PBE0-D3(BJ) run on gas-phase reaction P(NHtBu)3 → P(NHtBu)2 + NHtBu finished: P-N distance to the leaving ligand in the reactant = 1.715 Å, total Wiberg-Mayer bond order to the leaving ligand = 0.90, relaxed force constant of the bond that breaks = 281 N/m, Bader charge on the leaving ligand in the reactant = -0.70 e, electronic dissociation energy to unrelaxed fragments = 327 kJ/mol
PBE0-D3(BJ) run on gas-phase reaction P(NH2)3 → P(NH2)2 + NH2 finished: P-N distance to the leaving ligand in the reactant = 1.726 Å, total Wiberg-Mayer bond order to the leaving ligand = 0.88, relaxed force constant of the bond that breaks = 359 N/m, Bader charge on the leaving ligand in the reactant = -0.67 e, electronic dissociation energy to unrelaxed fragments = 382 kJ/mol
PBE0-D3(BJ) run on the gas-phase reaction PCl2(NEtMe) → PCl2 + NEtMe finished: P-N distance to the leaving ligand in the reactant = 1.653 Å, total Wiberg-Mayer bond order to the leaving ligand = 1.04, relaxed force constant of the bond that breaks = 449 N/m, Bader charge on the leaving ligand in the reactant = -0.64 e, electronic dissociation energy to unrelaxed fragments = 321 kJ/mol